{"compound": "α-cristobalite SiO₂(101) with a single-silanol density of 4.9 nm⁻²", "system": "band of the Si-O stretch of OH bonded to Hf and Si (mixed with the bend of OH bonded to Si; motion of the slab's own bonds; 2 modes per cell) at the reacting site after the step O-HfCl3* + H2 → O-HfHCl2* + HCl (earlier: HfCl4 binds at O-H and loses Cl as HCl), 1.6 nm² cell", "method": "DFT-PBEsol", "remark": "the product may have lower forms", "average length of the stretching bonds [Å]": 1.689}